Compound	Case	Theory	Mean bond length from Ru to HS [Å]	Mean bond length from Ru to water [Å]	Number of hydrogen bonds donated to the outer waters	Number of hydrogen bonds accepted from the outer waters
aqueous [Ru(HS)(H2O)5]²⁺	octahedral, doublet; ligand, in any protonation state: sulfide	B3LYP-D4/C-PCM with 12 explicit outer waters	2.265	2.108	10	2